Calculated properties

When neutral V_Ge (site 2 of 5) in Sn₆Ge₅Si (No. 156) (36-atom simulation cell) is calculated with r2SCAN, the density of states within about 0.4 eV of the Fermi level is 0.195 states/eV per atom.
We ran rVV10 on P_S (site 1 of 3) in MoReS₃Te (No. 6) (x_P = 16.7%) and found that its density of states within about 0.4 eV of the Fermi level is 0.494 states/eV per atom.
When Fe₁₃Ge₃ (No. 221) is calculated with rMS-RPBEl, the density of states within about 0.4 eV of the Fermi level is 0.778 states/eV per atom, the spin polarisation near the Fermi level is -34.41 % and the largest spin moment on one atom is 2.634 μB.
We ran PBEsol on Mo₄AlGeC₂ (No. 187) and found that its density of states within about 0.4 eV of the Fermi level is 0.589 states/eV per atom.
When ordered Ta₀.₅Nb₀.₅W₃ (No. 123) is calculated with HSE06, the density of states within about 0.4 eV of the Fermi level is 0.334 states/eV per atom.
When neutral V_Cu in H₆Cu₃NiO₆Cl₂ (No. 166) (36-atom simulation cell) is calculated with PBEsol (remark: doubtful: the moment doesn't fit the electron count, so bands are partly filled on this k-mesh), the density of states within about 0.4 eV of the Fermi level is 0.221 states/eV per atom, the spin polarisation near the Fermi level is 5.84 %, the net spin moment of the cell is 1.115 μB and the largest spin moment on one atom is 0.688 μB.
When Sb_Te (next to 2 Pt and 1 Sn) in SnPtS₂Te₂ (No. 44) (substituted fraction x = 1/8) is calculated with r2SCAN, the density of states within about 0.4 eV of the Fermi level is 0.221 states/eV per atom.
When N_C (next to 3 Hf and 1 Ta) in HfTaSi₂C₄ (No. 156) (x_N = 25%) is calculated with vdW-DF3-opt2, the density of states within about 0.4 eV of the Fermi level is 0.259 states/eV per atom.
When RuCo7Ni4 (P3m1) is calculated with r²SCAN-L, the density of states within about 0.4 eV of the Fermi level is 1.010 states/eV per atom, the spin polarisation near the Fermi level is -52.97 % and the largest spin moment on one atom is 1.784 μB.
When Se_Ta in 1T-TaS₂ (substituted fraction x = 1/9) is calculated with r²SCAN+rVV10, the density of states within about 0.4 eV of the Fermi level is 0.381 states/eV per atom.
We ran r²SCAN+SOC on neutral V_Zn (site 2 of 2) in Sr₂AuZn₃ (No. 69) (36-atom simulation cell) and found that its density of states within about 0.4 eV of the Fermi level is 0.585 states/eV per atom.
When Sr2Pt3AuGa4 (C222) is calculated with PBEsol, the density of states within about 0.4 eV of the Fermi level is 0.497 states/eV per atom.
We ran SOGGA on Hf₄RuRh₃ (No. 139) and found that its density of states within about 0.4 eV of the Fermi level is 0.766 states/eV per atom.
We ran r²SCAN+SOC on CuAl2-type Ta₂Ni (No. 140) and found that its density of states within about 0.4 eV of the Fermi level is 0.829 states/eV per atom.
When neutral V_Zr (site 4 of 5) in Mg₃HfZr₁₂ (No. 123) (32-atom simulation cell) is calculated with r2SCAN, the density of states within about 0.4 eV of the Fermi level is 1.138 states/eV per atom.
We ran MS-PBEl on neutral Ptᵢ in Pt₂BiSb (No. 187) (32-atom simulation cell) and found that its density of states within about 0.4 eV of the Fermi level is 0.494 states/eV per atom.
We ran HSE06 on MgIrZn₂ (No. 139) and found that its density of states within about 0.4 eV of the Fermi level is 0.290 states/eV per atom.
When neutral V_In (10-fold site) in Au₃In₄ (No. 12) (28-atom simulation cell) is calculated with r²SCAN+SOC, the density of states within about 0.4 eV of the Fermi level is 0.354 states/eV per atom.
When Sn_Al (6-fold site) in Y₃Ag₂Al₇ (No. 12) (substituted fraction x = 1/21) is calculated with r2SCAN, the density of states within about 0.4 eV of the Fermi level is 0.315 states/eV per atom.
We ran HSE06 on In_Au in YAuBi₂ (No. 12) (substituted fraction x = 1/8) and found that its density of states within about 0.4 eV of the Fermi level is 0.271 states/eV per atom.
We ran AM05 on C49 TiSi₂ and found that its density of states within about 0.4 eV of the Fermi level is 0.293 states/eV per atom.
When Au_Fe in Hf₂Fe₃Pt (No. 194) (substituted fraction x = 1/18) is calculated with r2SCAN (remark: doubtful), the density of states within about 0.4 eV of the Fermi level is 0.841 states/eV per atom, the spin polarisation near the Fermi level is -8.77 %, the net spin moment of the cell is 13.14 μB and the largest spin moment on one atom is 2.632 μB.
When Ag_Ir in IrPd₃Al₄ (No. 146) (substituted fraction x = 1/4) is calculated with PBEsol, the density of states within about 0.4 eV of the Fermi level is 0.337 states/eV per atom.
We ran HSE06 on Lu_Cr (14-fold site) in A15 Cr (x_Lu = 3.12%) and found that its density of states within about 0.4 eV of the Fermi level is 0.488 states/eV per atom.
When Ag_Cu in TaNb₄Cu₄Si₄ (No. 87) (substituted fraction x = 1/8) is calculated with LDA, the density of states within about 0.4 eV of the Fermi level is 0.336 states/eV per atom.
When neutral Wᵢ in SrW₄O₁₂ (No. 229) (34-atom simulation cell) is calculated with optB88-vdW (remark: doubtful: the cell's symmetry or starting geometry may have kept it from a lower structure), the density of states within about 0.4 eV of the Fermi level is 0.332 states/eV per atom.
We ran SCAN on CaCo₂SiP (No. 107) and found that its density of states within about 0.4 eV of the Fermi level is 0.539 states/eV per atom.
When neutral V_F in CaRhAsF (No. 129) (32-atom simulation cell) is calculated with HSE12, the density of states within about 0.4 eV of the Fermi level is 0.281 states/eV per atom.
We ran HSE06 on Nb_Sc in ScAg₂Sb (No. 123) (substituted fraction x = 1/8) and found that its density of states within about 0.4 eV of the Fermi level is 0.263 states/eV per atom.
When Rh_Si in xifengite (Fe₅Si₃) (x_Rh = 16.7%) is calculated with r2SCAN, the density of states within about 0.4 eV of the Fermi level is 0.634 states/eV per atom, the spin polarisation near the Fermi level is -50.24 %, the net spin moment of the cell is 23.7 μB and the largest spin moment on one atom is 2.944 μB.
We ran HSE06 on Fe_Ni in MnNiSn (No. 216) (substituted fraction x = 1/8) and found that its density of states within about 0.4 eV of the Fermi level is 0.407 states/eV per atom, its spin polarisation near the Fermi level is -17.19 %, its net spin moment of the cell is 33.61 μB and its largest spin moment on one atom is 4.136 μB.
When a neutral Pd vacancy in La2PdCu3 (Fmmm) (36-atom cell) is calculated with PBEsol, the density of states within about 0.4 eV of the Fermi level is 0.631 states/eV per atom.